Mn2Te3O8 (C2/c) | r2SCAN meta-GGA | enthalpy of formation: -1.40 eV atom⁻¹
stannite Cu2HgSiTe4 (I-42m) | r2SCAN meta-GGA | compression modulus: 54 GPa
La5SbTe4 (I4/mmm) | r2SCAN+rVV10 | theoretical density: 6.49 g/cm³ | ΔE vs. competing phases: 6 meV atom⁻¹ | cohesive energy E_c: 5.19 eV atom⁻¹ | electronic DOS g(E_F): 0.62 per eV per atom
Ba7 Mo1 Nb4 O20 (11-20) surface (P3m1, no. 156) | r2SCAN+rVV10 | E_surf: 1.03 J m⁻²
Li7TaO6 (R3) | r2SCAN meta-GGA | ε_∞ (r2SCAN): 3.23
Te2 Zr3 (I4/mmm, no. 139) | vdW-DF-cx | net spin moment: 0.00 Bohr magnetons per atom
Al1 Se3 Si1 (P-31m, no. 162) | r2SCAN meta-GGA | volume: 23.9 Å³/atom
Fe1 Ni4 (I4/m, no. 87) | r2SCAN meta-GGA | volume: 10.8 Å³/atom
In1 S1 Sc2 (R-3m, no. 166) | r2SCAN meta-GGA | electrical resistivity of a square nanowire 8 nm wide at 300 K (r2SCAN, with any SOC correction): 40.7 μΩ-cm | electron Drude lifetime τ_D at T = 300 K from r2SCAN, with spin–orbit correction if any: 12.2 fs | phonon contribution to the resistivity at 77 K from Ziman's formula with the r2SCAN functional and any spin-orbit coupling (SOC) correction: 4.70 μΩ-cm | r²SCAN intraband plasma frequency with spin-orbit coupling correction, if any: 3.77 eV | temperature coefficient of the phonon-limited resistivity at 300 K: 0.366 % per K | ratio of worst-direction to best-direction resistivity in r2SCAN, after any SOC correction: 1.52
PbSe2 (P-3m1) | r2SCAN, with independent particles | thin-film extinction coefficient (k) at λ = 365 nm: 1.95 | n (film, λ = 365 nm): 1.70
Br2 F1 Ho1 (Cmcm, no. 63) | HSE06 hybrid DFT (remark: 4f levels left out) | calculated band gap E_g: 5.48 eV
Y2Cr2O7 (I41/a) | r2SCAN+U (remark: the crystal is unstable) | energy released on reaction with ice: 0.17 eV per molecule
Se1 Si1 (P21/c, no. 14), temperature: 300 | r2SCAN+rVV10 | r2SCAN-BTE phonon thermal conductivity at 300 K, maximised over all directions: 14.86 W/(m K) | isotopically pure average lattice thermal conductivity at 300 K (r2SCAN, BTE): 9.02 W/(m K) | proportion of heat-carrying phonon scattering due to four-phonon interactions in an r2SCAN BTE calculation at 300 K: 17.8 % | mean free path above which phonons carry half of the heat at 300 K (Boltzmann transport, r²SCAN): 18.7 nm | BTE-calculated LTC along the a axis at 300 K using r2SCAN: 1.60 W/(m K) | lattice thermal conductivity along the b axis at 300 K (BTE, r2SCAN): 14.86 W/(m K)
In1 Te2 (010) surface (Cmcm, no. 63) | r2SCAN meta-GGA | E_surf: 0.31 J m⁻²
Co1 O3 Tm1 (Pnma, no. 62) | r2SCAN+rVV10 | shear elastic modulus: 117 GPa | modulus of elasticity in tension: 301 GPa
Ca1 Nb4 O8 (Cm, no. 8) | r2SCAN meta-GGA | theoretical density: 5.60 g/cm³ | ΔE vs. competing phases: -8 meV atom⁻¹ | cohesive energy E_c: 6.76 eV atom⁻¹ | electronic DOS g(E_F): 0.23 per eV per atom
Hg3 La2 Sn3 (Pmmm, no. 47) | r2SCAN meta-GGA | enthalpy of formation: -0.54 eV atom⁻¹
H14 Na1 O24 P8 Sc3 (P-1, no. 2) | r2SCAN+rVV10 | shear elastic modulus: 21 GPa | modulus of elasticity in tension: 52 GPa
P3 Sc7 (P63mc, no. 186) | r2SCAN+rVV10 | shear elastic modulus: 50 GPa | modulus of elasticity in tension: 126 GPa
Hf2O (Pnnm) | the bands' velocities (r2SCAN, with PBEsol's spin-orbit correction) | r2SCAN plasma frequency: 2.97 eV
Al2 B2 Co3 (P2/m, no. 10) | r2SCAN, for the best-conducting or the mean polarisation (remark: above a zero of ε1 at 0.94 eV that is too damped to count) | energy ħω_pl of the lowest plasma resonance (highest-conductivity or mean polarisation): 22.59 eV
ordered CdSe0.8S0.2 (R3m, no. 160) | r2SCAN meta-GGA | shear elastic modulus: 16 GPa | modulus of elasticity in tension: 43 GPa
HoTa3O9 (P21/m), (102) surface | r2SCAN meta-GGA | E_surf: 1.08 J m⁻²
Mg2 Nb2 Ni1 O8 (100) surface (C2/c, no. 15) | r2SCAN meta-GGA | ionization potential: 5.89 eV